mTASK gives Ba₇Bi₃N₂ (#139) a near-Fermi-level density of states (DOS, window half-width ≈ 0.4 eV) of 0.614 states/eV per atom.
r2SCAN meta-GGA gives AlB₄N₅ (#82) (uniaxial ε_[001] = +3%, ε_⊥ = 0) a directionally averaged hole effective mass (harmonic mean) of 0.584 mₑ, a strain energy E_s of 11.31 meV atom⁻¹ and a σ_uniaxial (tensile > 0) of 18.50 GPa.
PET-OMat-S (machine-learned potential) gives Sc₅PdAl₄ (#123) (using the Sc₅PdGa₄ cell parameters) a bulk modulus B of 86 GPa.
mBEEF gives WSTe (#216) a near-Fermi-level density of states (DOS, window half-width ≈ 0.4 eV) of 0.638 states/eV per atom.